First-principles data

Compound	Case	Theory	Remark	Activation barrier from the adsorbed reactant [eV]
reaction Rh(acac)(CO)2* → Rh(acac)(CO)* + CO* on Rh(111) precovered with 10.2 O per nm²	1.57 nm² cell, acac: acetylacetonate	rev-vdW-DF2	this method missed its lab check on clean surfaces' barriers; DFT didn't follow the whole path	0.33